First-principles data

Al(N(CH3)2)(iPr-amd) adsorbed on Al/Co-terminated CoAl(110) (iPr-amd: N,N'-diisopropylacetamidinate) was studied in rev-vdW-DF2, where its shortest Al–Co bond length between adsorbate and surface equals 2.33 angstrom, its minimum Al-Al bond length between adsorbate and surface equals 2.86 angstrom, its shortest N–Al bond length between adsorbate and surface equals 2.06 angstrom, its length of the Al–C bond in the adsorbed state equals 2.37 angstrom, its longest C–C bond in the adsorbed species equals 1.53 angstrom and its longest Al-N bond length in the adsorbate equals 1.97 angstrom.
AlCl3 adsorbed on a bare CoSi2(111) slab with a Si-Co-Si surface trilayer (intact molecule, surface coverage 0.91 nm^-2) was studied in vdW-DF2, where its shortest bond from adsorbate Al to surface Co equals 2.52 angstrom.
Within rev-vdW-DF2, AlH(acac) adsorbed on Co(0001) (acac: acetylacetonate) is found to have a shortest Al–Co bond length between adsorbate and surface of 2.32 angstrom, a shortest H–Co bond length between adsorbate and surface of 1.59 angstrom, a longest C–C bond in the adsorbed species of 1.49 angstrom, a length of the Al–O bond in the adsorbed state of 1.83 angstrom, a length of the C–O bond in the adsorbed state of 1.30 angstrom and a length of the Al–H bond in the adsorbed state of 1.83 angstrom.